crystal, space group, case, method, remark, result
Ga2Cu2SeS3, "C2, No. 5", -, r2SCAN, signs depend on the cell's orientation, piezo coefficient d34 1.2 pC/N; piezo coefficient d36 0.2 pC/N
CuYbAs2, "P4/nmm, No. 129", -, r2SCAN, -, formation enthalpy -0.79 eV/atom
Mo2ScO7F, "P2/c, No. 13", -, r2SCAN, -, electronic part of the relative permittivity (εel) 4.30; ionic dielectric constant 11.1; RI 2.07; birefringence 0.215; optical reflectivity at photon energies below Eg 0.122; electronic polarizability volume 18.0 Å³ per formula unit
ScSnNbO6, P42nm, at 600 K, r2SCAN, -, median mean free path (MFP) of heat-conducting phonons 16 nm; median velocity of the phonons responsible for heat conduction 3.9 km/s; κ-weighted median phonon relaxation time 3.9 ps
Pt4SrGe12, "Im-3, No. 204", -, PBEsol + SOC, -, energy below which phonons contribute half of the electrical resistivity at 77 K 9.1 meV
Ag3SbO4, "P4122, No. 91", -, r2SCAN, -, mean ε∞ 6.06
alpha-PbO, -, CB electrons, r2SCAN + SOC, -, Seebeck coefficient α for a doping density of 1e+18/cm³ at 300 K -424 μV/K; Seebeck coefficient α for a doping density of 1e+19/cm³ at 300 K -230 μV/K; Seebeck coefficient α for a doping density of 1e+20/cm³ at 300 K -76 μV/K
Cd3MgS4, "P-43m, No. 215", -, r2SCAN+rVV10 and r2SCAN, -, ν of the strongest IR band 251 cm-1; highest infrared intensity among the vibrational modes 1347 km/mol; total IR intensity 2382 km/mol; highest longitudinal-optic (LO) polar mode frequency 369 cm-1
GaHf2Sb3, "P-4m2, No. 115", -, r2SCAN, -, superconducting energy gap 0.063 meV; superconducting London penetration depth 57 nm; coherence length 1500 nm; Sommerfeld constant γ including the electron-phonon factor (1 + λ) 6.6 mJ/(K² mol of formula units); N(EF) for both spins 0.33 per eV per atom; ωp 4.1 eV
SnCa2S3, "P-3m1, No. 164", -, r2SCAN, without LO-TO splitting, highest Γ-point phonon frequency 302 cm-1
Ba4TeSeS2, "P2/m, No. 10", -, r2SCAN+rVV10, -, average phonon frequency of the Ba atoms 86 cm-1; average phonon frequency of the Te atoms 94 cm-1; average phonon frequency of the Se atoms 104 cm-1; average phonon frequency of the S atoms 167 cm-1
Al2SeS2, "I41md, No. 109", -, r2SCAN+rVV10, -, 1D u_rms(Al) at 298 K 0.105 Å; 1D u_rms(Se) at 298 K 0.137 Å; 1D u_rms(S) at 298 K 0.103 Å
IrBi2SrO6, "P21/c, No. 14", -, r2SCAN, has imaginary modes; without LO-TO splitting, highest Γ-point phonon frequency 614 cm-1
CaSbAsO6, "P-31c, No. 163", CB electrons, HSE06 + SOC, -, peak τ-scaled power factor σS²/τ at 300 K 2.8 ×10¹⁰ W/(m K² s); peak τ-scaled power factor σS²/τ at 600 K 7.7 ×10¹⁰ W/(m K² s); peak τ-scaled power factor σS²/τ at 900 K 14 ×10¹⁰ W/(m K² s)
PbCN2, "Pnma, No. 62", holes, HSE06 + SOC, -, Seebeck coefficient α for a doping density of 1e+18/cm³ at 600 K 751 μV/K; Seebeck coefficient α for a doping density of 1e+19/cm³ at 600 K 552 μV/K; Seebeck coefficient α for a doping density of 1e+20/cm³ at 600 K 355 μV/K; Seebeck coefficient α for a doping density of 1e+21/cm³ at 600 K 165 μV/K
SnAlCuS4, "Imma, No. 74", CB electrons, HSE06 + SOC, -, Seebeck coefficient α for a doping density of 1e+18/cm³ at 300 K -478 μV/K; Seebeck coefficient α for a doping density of 1e+19/cm³ at 300 K -283 μV/K; Seebeck coefficient α for a doping density of 1e+20/cm³ at 300 K -105 μV/K; Seebeck coefficient α for a doping density of 1e+21/cm³ at 300 K -24 μV/K